Calculated properties

Calculations on tetragonal GeHfO₃ (#99) with HSE06+BSE yield a reflectance (589 nm) of 18.58 % and a refractive index at a wavelength of 589 nm of 2.515.

Calculations on rhombohedral ScY₃O₆ (#146) (uniaxial [0001] strain of +0.8%) with HSE06 yield a volume per atom of 14 Å³ per atom.

With r2SCAN, we obtain for monoclinic Sn₃PdNi₃ (#8) a formation energy of -0.1 eV/atom.

Calculations on Pb2I3Br (P-3m1) with MN12-SX yield a theoretical min. direct gap of 2.462 eV and a hole effective mass (harmonic mean over directions) of 0.860 m₀.

With r2SCAN-L, we obtain for cubic InCu₄Mg (#216) a density of electronic states g(E) within roughly 0.2 eV on either side of the Fermi level of 0.454 states/eV per atom.

Calculations on hexagonal-diamond Ge (P63/mmc) with Tersoff (force field) yield a frequency of the lowest Γ-point optical mode (negative values denote imaginary frequencies) of 110.9 cm-1.

With HSE06, we obtain for Ba2ZnSeO6 (R-3m) a formation energy of -1.9 eV/atom.

With PBEsol+D3, we obtain for cubic perovskite lanthanum indate a theoretical min. direct gap of 2.223 eV.

Calculations on rhombohedral Al₆BAs₇ (#160) with r2SCAN yield an a-axis lattice constant of 3.935 Å, a unit-cell parameter c of 67.78 Å, a crystal density of 3.820 g/cc and a mean nearest-neighbour distance of 2.374 Å.

With PET-MAD-S 1.6 (machine-learned potential), we obtain for PtPdSb4 (Fd-3m) a volume per atom of 24 Å³ per atom.

With MS0, we obtain for tetragonal Pd₄RuSc₅ (#123) a formation energy of -0.9 eV/atom.

With r2SCAN, we obtain for rhombohedral Ge₅SSe₃Te (#160) (R3m-type order, 29% pairs of dissimilar atoms) a volume per atom of 24 Å³ per atom.

With r2SCAN+D3(BJ), we obtain for tetragonal magnesium hafnate (MgHfO₃) (#99) a volume per atom of 13 Å³ per atom.

With PBEsol, we obtain for monoclinic HfCaK₂Se₄ (#10) a volume per atom of 27 Å³ per atom.

Calculations on CsBaAs (P-62m) with r2SCAN yield a volume per atom of 40 Å³ per atom.

With PBEsol, we obtain for trigonal GaIn₂La₃ (#164) a formation energy of -0.5 eV/atom.

Calculations on trigonal Ga₂Sb₄N₃P₃ (#156) with HSEsol yield a density of electronic states g(E) within roughly 0.4 eV on either side of the Fermi level of 0.302 states/eV per atom.

With HSEsol, we obtain for triclinic C₃H₅N₉ (#2) ((001) biaxial strain, ε = -3%) an effective mass of electrons of 1.99 m₀.

With PBEsol+D3(BJ)-ATM, we obtain for Cd7Al (Fm-3m) a volume per atom of 20 Å³ per atom.

Calculations on monoclinic TaHf₃S₂Te₅Se (#6) ((010) biaxial strain, ε = +3%) with HSE06+D3(BJ) yield a density of electronic states g(E) within roughly 0.4 eV on either side of the Fermi level of 0.297 states/eV per atom, an E(ε) − E(0) of 12.02 meV/atom and a mean in-plane stress (negative in compression) of 2.354 GPa.

With r2SCAN, we obtain for hexagonal SiGe (#186) an elastic stiffness constant C33 of 196.6 GPa, an elastic stiffness constant C44 of 53.84 GPa, an isotropic Poisson ratio (VRH) of 0.199, an empirical Vickers hardness estimate of 9.568 GPa, a polycrystalline longitudinal elastic wave velocity vl of 6.549 km/s and a polycrystalline shear wave velocity of 4.016 km/s.

Calculations on Ta4AlPb (I422) with LDA yield a formation energy of 0.3 eV/atom.

Calculations on cubic TaPb₂ScO₆ (#225) (P = 3 GPa) with AM05 yield a hole effective mass (harmonic mean over directions) of 0.456 m₀.

With AK13, we obtain for orthorhombic Pb₂BaTe₂Se (#71) an average high-frequency dielectric constant of 10.43 and a directionally averaged long-wavelength refractive index of 3.230.